Computed values

With PBE, we obtain for Tl2ZnI2Cl2 (P21) a mixing enthalpy with respect to P21 Tl2ZnI4 and P21 Tl2ZnCl4 of 4.793 meV atom⁻¹.